DFT results

the dissociation of gaseous BF(OH) into BF and OH was studied in B2GP-PLYP-D3(BJ)//ωB97X-D3(BJ) (remark: not checked against measurements), where its dissociation energy at 0 K equals 4.10 eV.

Within ωB97M-V//ωB97X-D3(BJ), the dissociation of gaseous Cr(CO)₄ into Cr(CO)₃ and CO (remark: not checked against measurements; the double hybrid and the other functionals disagree; a ground state's spin is unsure) is found to have a dissociation energy at 0 K of 1.26 eV.